| crystal | space group | functional | result |
|---|---|---|---|
| Pd₈Cr₂Ge | Immm, #71 | r2SCAN | absolute value of eQV_zz/h at the germanium nucleus 44.5 MHz; highest ν_NQR(Ge) 7.35 MHz |
| gamma-molybdenum ditelluride | - | r2SCAN+rVV10 | percentage of solar radiation absorbed by an opaque slab 59 %; luminous transmittance T_lum for a 10 nm thin film 30 %; hyperbolic bandwidth 0.00 eV; average imaginary part of the interband relative permittivity (800–2500 nm) 11 |